Computed values

1. NASICON-type CsHf2(PO4)3: r2SCAN meta-GGA hole polaron level above the VBM 2.38 eV, stabilisation energy of the self-trapped hole relative to the delocalised hole 0.89 eV
2. Ca5Ga6O14 [#36]: r2SCAN meta-GGA hole polaron level above the VBM 2.52 eV, stabilisation energy of the self-trapped hole relative to the delocalised hole 1.09 eV
3. Al(OH)3 [P212121]: r2SCAN meta-GGA hole polaron level above the VBM 3.81 eV, stabilisation energy of the self-trapped hole relative to the delocalised hole 1.357 eV
4. Rb2CuTaS4 [#70]: r2SCAN+rVV10 hole polaron level above the VBM 0.46 eV, stabilisation energy of the self-trapped hole relative to the delocalised hole 0.13 eV
5. CeHf7O16 [#1]: r2SCAN meta-GGA hole polaron level above the VBM 1.65 eV, stabilisation energy of the self-trapped hole relative to the delocalised hole 0.65 eV
6. Na3ZrTaSi3O12 [#9]: r2SCAN meta-GGA hole polaron level above the VBM 2.49 eV, stabilisation energy of the self-trapped hole relative to the delocalised hole 0.943 eV
7. PbGeO3 [#148]: r2SCAN meta-GGA hole polaron level above the VBM 1.29 eV, stabilisation energy of the self-trapped hole relative to the delocalised hole 0.41 eV
8. MgTa2O6 [P42/mnm]: r2SCAN meta-GGA hole polaron level above the VBM 1.83 eV, stabilisation energy of the self-trapped hole relative to the delocalised hole 0.43 eV
9. Li2MgGeO4 [#7]: r2SCAN meta-GGA hole polaron level above the VBM 2.31 eV, stabilisation energy of the self-trapped hole relative to the delocalised hole 0.91 eV
10. Li8Nb2O9 [P-1]: r2SCAN meta-GGA hole polaron level above the VBM 2.40 eV, stabilisation energy of the self-trapped hole relative to the delocalised hole 0.841 eV
11. β-cristobalite SiO2 [#122]: r2SCAN meta-GGA hole polaron level above the VBM 2.19 eV, stabilisation energy of the self-trapped hole relative to the delocalised hole 0.81 eV
12. BaGa4O7 [#15]: r2SCAN meta-GGA hole polaron level above the VBM 2.12 eV, stabilisation energy of the self-trapped hole relative to the delocalised hole 0.80 eV